Calculated properties

r2SCAN meta-GGA run on Y3CuGeS7 (space group P63) finished: electron occupation of the 3p subshell per sulfur atom = 4.7, band center ε_3p − E_VBM of occupied S states = -2.75 eV
r2SCAN meta-GGA run on Ho-Rh-Ga compound Ho₃Rh₃Ga₈ (space group Immm, no. 71) finished: average volume of holmium atoms by Bader partitioning = 16.2 Å³, average volume of rhodium atoms by Bader partitioning = 19.3 Å³, average volume of gallium atoms by Bader partitioning = 17.5 Å³
r2SCAN meta-GGA run on calcium ruthenium germanide (Ca₃Ru₂Ge₄) (space group C2/m, no. 12) finished: plasma energy = 2.79 eV, rms electron group velocity at E_F = 3.79 ×10⁵ m/s, λ × ρ_0 = 25.4 ×10⁻¹⁶ Ω m², minimum plasma frequency = 1.80 eV, ω_p,max = 3.40 eV, ρλ along the most favorable axis = 17.8 ×10⁻¹⁶ Ω m²
r²SCAN+U+rVV10 run on cesium cobalt iodide (Cs₂CoI₄) (space group Pnma, no. 62) finished: elastic stiffness C11 = 21.7 GPa, elastic stiffness C12 = 8.1 GPa, elastic stiffness C13 = 7.8 GPa, elastic stiffness C22 = 22.4 GPa, elastic stiffness C23 = 6.5 GPa, elastic stiffness C33 = 19.3 GPa
r2SCAN meta-GGA run on FeNi2 (space group C2/m) finished: bulk modulus B_0 = 200 GPa
r2SCAN meta-GGA run on YTeO4F (space group C2/m) finished: electron occupation of the 2p subshell per oxygen atom = 4.9, band center ε_2p − E_VBM of occupied O states = -1.54 eV, electron occupation of the 2p subshell per fluorine atom = 5.6, band center ε_2p − E_VBM of occupied F states = -1.71 eV
r2SCAN meta-GGA run on BaSr2Zn2 (space group P4/mbm) finished: shear modulus μ = 10.8 GPa, E-modulus = 27.6 GPa, lateral contraction ratio ν = 0.27, crystallographic density D_x = 4.03 g cm⁻³, hydrostatic bulk modulus = 20.2 GPa, universal anisotropy index (5G_V/G_R + K_V/K_R − 6) = 0.39
r2SCAN meta-GGA run on La-Sc-Mg compound La₄ScMg₃ (space group P4/mmm, no. 123) finished: E_form = -0.1 eV/atom
HSE06 hybrid DFT run on thallium nickel manganese selenide (TlNiMnSe₃) (space group P2₁/m, no. 11) finished: computed band-gap energy = 0.0 eV
r2SCAN meta-GGA run on Fe-Al compound FeAl₂ (space group Cmcm, no. 63) finished: electron occupation of the 3d subshell per iron atom = 7.0, centre of gravity of the occupied Fe 3d states with respect to the Fermi energy = -2.48 eV, electron occupation of the 3p subshell per aluminum atom = 2.3, centre of gravity of the occupied Al 3p states with respect to the Fermi energy = -4.58 eV
r2SCAN meta-GGA run on platinum germanide (Pt₂Ge₃) (space group P2₁/m, no. 11) finished: bulk modulus B_0 = 121 GPa
r2SCAN meta-GGA run on strontium calcium iridium oxide (Sr₃CaIrO₆) (space group R3̄c, no. 167) finished: average Sr Bader charge = 1.58 e, average Ca Bader charge = 1.50 e, average Ir Bader charge = 1.58 e, average O Bader charge = -1.31 e
r2SCAN meta-GGA run on CeP5 (space group P21/m) finished: elastic stiffness C44 = 26.0 GPa, elastic stiffness C55 = 29.0 GPa, elastic stiffness C66 = 33.7 GPa, elastic stiffness C15 = -36.1 GPa, elastic stiffness C25 = -10.5 GPa, elastic stiffness C35 = -20.8 GPa
r2SCAN meta-GGA run on yttrium iridium germanide (Y₂IrGe₂) (space group C2/m, no. 12) finished: elastic stiffness C11 = 183 GPa, elastic stiffness C12 = 67.7 GPa, elastic stiffness C13 = 56.3 GPa, elastic stiffness C22 = 198 GPa, elastic stiffness C23 = 76.5 GPa, elastic stiffness C33 = 174 GPa
r²SCAN+rVV10 run on AgGeTeSe (space group P4mm, no. 99) finished: average Ag Bader charge = 0.35 e, average Ge Bader charge = 0.49 e, average Te Bader charge = -0.24 e, average Se Bader charge = -0.60 e
r2SCAN meta-GGA run on Sr-Zn-In compound Sr₂ZnIn (space group P4/mmm, no. 123) finished: 4d-projected local density of states at the Fermi level per eV per strontium atom = 0.57, 3d-projected local density of states at the Fermi level per eV per zinc atom = 0.005, 5s-projected local density of states at the Fermi level per eV per indium atom = 0.050, 5p-projected local density of states at the Fermi level per eV per indium atom = 0.91